First-principles data

BeO [P63/m], neutral O interstitial, 36-atom cell, Be-rich by PET-OMat-S (machine-learned potential) => defect formation enthalpy ΔH_f 7.69 eV
Cu2LaY [No. 123], neutral vacancy on the Y sublattice (V_Y), supercell size: 32 atoms, reference: pure elements by r2SCAN => defect formation enthalpy ΔH_f 2.05 eV
Cd2MgS3 [No. 156], neutral vacancy on the S sublattice (V_S) (next to 4 Cd), supercell size: 24 atoms, reference: pure elements by WC (remark: doubtful: it includes the strain energy of another functional's geometry) => defect formation enthalpy ΔH_f 2.97 eV
Ni2SbSn [No. 187], neutral vacancy on the Sb sublattice (V_Sb), supercell size: 32 atoms, reference: pure elements by mBEEF (remark: doubtful: it includes the strain energy of another functional's geometry) => defect formation enthalpy ΔH_f 2.99 eV